{"formula": "OsAl (110)", "sg": "Pm-3m", "xc": "DFT-r2SCAN", "work function φ [eV]": 4.9}